DFT results

Task: estimate the r²SCAN result for the (100) surface plane of Cd5OS4 (space group I-4m2, No. 119) (slab thickness = 6.1 Å) (remark: doubtful: the cells may differ in a second way, such as a distortion that only some of them made, so their differences needn't come from the stated change).
Answer: E_surf 0.5 J/m²